r2SCAN meta-GGA predicts that Tc2Al (space group I4/mmm) has a room-temperature resistivity of 14.3 μΩ-cm.
r2SCAN meta-GGA gives Sc2HfZrSb2 (space group P-4m2, tetragonal) a line resistivity at 8 nm linewidth and 300 K (square cross-section, r2SCAN) of 52.4 μΩ-cm.